First-principles data

With DFT-r2SCAN, we obtain for D022-ScAl₃ (I4/mmm, tetragonal) a bulk modulus K of 90 GPa. As measured, ScAl3 (L1_2, Pm-3m) has a bulk modulus of 99 GPa (298 K).
With r²SCAN+rVV10, we obtain for Cs2NaGaP2 (Ibam) an EFG Vzz (Cs) of -5.44 ×10²¹ V/m², a (Vxx − Vyy)/Vzz at the Cs site of 0.26, a magnitude of the Cs quadrupole coupling constant of 0.451 MHz, a max. NQR freq. (Cs) of 0.096 MHz, an EFG Vzz (Na) of 1.41 ×10²¹ V/m² and a (Vxx − Vyy)/Vzz at the Na site of 0.36.
Calculations on SrTi₂Pt₂ (I4/mmm, tetragonal) with DFT-r2SCAN yield an EFG Vzz (Sr) of 4.15 ×10²¹ V/m², a (Vxx − Vyy)/Vzz at the Sr site of 0.00, a magnitude of the Sr quadrupole coupling constant of 30.6 MHz, a max. NQR freq. (Sr) of 5.10 MHz, an EFG Vzz (Ti) of 3.81 ×10²¹ V/m² and a (Vxx − Vyy)/Vzz at the Ti site of 0.00.
With DFT-r2SCAN, we obtain for SrPtCuGe₂ (I4̄m2, tetragonal) an optical absorption per unit volume of a small spherical particle in water between 400 and 700 nm of 22 μm²/μm³ and an optical absorption per unit volume of a small spherical particle in water between 700 and 1350 nm of 9.4 μm²/μm³.